First-principles data

Crystal	Space group	Case	Theory	Remark	Result
BaSi4O9	P-6c2	-	TASK	-	E_onset (α = 10 μm⁻¹) 9.424 eV; R(589 nm) 4.837 %; refractive index n (λ = 589 nm) 1.564; imaginary refractive index (589 nm) 0.000; refractive index n (λ = 193 nm) 1.667; imaginary refractive index (193 nm) 0.000
Sc6Ga2O	Fm-3m	-	WC	-	formation energy per atom -1.03 eV per atom
Ta5Pd (110)	P4/mmm	slab thickness = 9.3 Å	r2SCAN+SOC	doubtful: it includes the strain energy of another functional's geometry	γ_surf 2.53 J m⁻²
zircon-type yttrium vanadate	-	point defect Pt_Y, 1 out of 6	r²SCAN	-	total spin magnetic moment of the cell 1 Bohr magnetons; largest single-site spin moment (m_max) 0.480 Bohr magnetons